Calculated properties

HISS predicts that monoclinic Zr2CoSi2 (space group C2/m) (under uniaxial strain of -0.8% in the [010] direction) has a volume of 15.5 Å³ per atom.
r2SCAN meta-GGA gives GaAl3SbAs3 (space group P3m1) a volume of 24.4 Å³ per atom.